Simulation summary

Al1 O6 Sc3 (Cmc2_1) by r2SCAN → bulk over shear modulus 2.33, longitudinal sound speed 8.39 km/s, transverse sound speed 4.39 km/s, mean sound speed 4.91 km/s, Debye temperature 659 K, minimum lattice thermal conductivity 1.9 W/(m K)
Se5 Tl2 U2 (Cmce) by r²SCAN+rVV10 → electrons per atom (filled shells, Se 4p) 4.4, band centre from the valence band top (filled shells, Se 4p) -2.53 eV
C5H5NO3SZn (P21/c) by r²SCAN+rVV10 → bulk over shear modulus 2.19, longitudinal sound speed 3.52 km/s, transverse sound speed 1.87 km/s, mean sound speed 2.09 km/s, Debye temperature 285 K, minimum lattice thermal conductivity 0.84 W/(m K)
spinel MgGa2O4 by GW (G₀W₀@r²SCAN) → calculated least direct gap 6.00 eV, quasiparticle weight at valence top 0.79, quasiparticle weight at conduction bottom 0.85, calculated band gap with spin-orbit coupling 6.00 eV, calculated least direct gap with spin-orbit coupling 6.00 eV
Ge2 I2 Te1 (R-3m) by r²SCAN+rVV10 → electron effective mass 0.60 m_e
Hf2NiP (P21/m) by r2SCAN → colour CIELAB (L*) 71, colour CIELAB (a*) 3, colour CIELAB (b*) 3, colour CIELAB (C*) 4
V2GeN (P63/mmc) by r2SCAN → permittivity at 633 nm (ε1) -4.2, permittivity at 633 nm (ε2) 17
Eu1 Na1 O4 V1 (Cmcm) by r2SCAN → nearest neighbours (V–O) 1.71 Å, nearest neighbours (Na–O) 2.35 Å, nearest neighbours (Eu–O) 2.41 Å